{"formula": "amorphous WO3 with 4.1 OH per nm² (a model of tungsten's native oxide) versus methylated amorphous SiO2 (a model of SiOCH), with 2.8 Si-CH3 and 1.4 OH per nm²", "case": "initial uptake of bis(ethylcyclopentadienyl)ruthenium after the inhibitor bis(dimethylamino)dimethylsilane (100 Pa; a layer with a one-molecule gap in each cell wherever it stays, which leaves SiOCH with none), precursor gas at 10 Pa", "xc": "transition-state theory on HSE06-D3(BJ)//r2SCAN+rVV10 (no better than guessing on published processes)", "remark": "r2SCAN+rVV10 missed its lab check on sticking probabilities; first steps on ideal surfaces, not a film's selectivity; one patch of a glass that a learned potential made; the limits are for a further step that takes 1 s or no time; the slab may have a lower form; this approach missed its lab check on selectivity; uptake on SiOCH may be too high; uptake on oxidised W is rough", "lower limit of log10 of the uptake rate on oxidised W over that on SiOCH (150 °C)": 2.5, "upper limit of log10 of the uptake rate on oxidised W over that on SiOCH (150 °C)": 5.8}